DFT results

Task: estimate the r²SCAN ΔSCF on r²SCAN+rVV10 geometries result for a surface O atom (bonded to Zn and Ga, and to Zr of the adsorbate; 0.6 Å below the adsorbate-free surface's top heavy atom) beside reacted Zr(NMe2)4 (turned into C8H25N4Zr (with H from the slab, on Ga and O)) on InGaZnO4 (amorphous, 6.9 surface OH per nm²) (coverage 0.86 per nm²) (remark: its lab check passed, but had no case like this; one small patch, and a learned potential made the glass; the surface is metastable, as it has a lower form; other products may be lower).
Answer: O 1s core ionization energy (relative to the vacuum level of the surface with no adsorbate, calibrated using one experimental peak) 534.49 eV, XPS chemical shift of O 1s from the substrate component -0.06 eV, initial-state part of BE(O 1s) − BE(substrate O 1s) -0.28 eV and final-state term of ΔEB(O 1s) relative to the substrate peak 0.22 eV

Q: What does transition-state theory on HSE06-D3(BJ)//r²SCAN+rVV10 give for the etch step (*Si)2SiCl2 → the surface without it + SiCl2(g) (SiCl2 leaving; once the site has reacted with 1 HCl) on Si(100)-(2×1), with one Cl on each dimer atom (1.18 nm² cell) (remark: r2SCAN+rVV10 missed its lab check on barriers; includes the strain of a crowded layer; the products lie above the transition state)?
A: The log10 of the first-order rate constant k (s⁻¹) for crossing the barrier at 25 °C is -27.5, the log10 of the first-order rate constant k (s⁻¹) for crossing the barrier at 250 °C is -9.8 and the log10 of the first-order rate constant k (s⁻¹) for crossing the barrier at 600 °C is -0.4.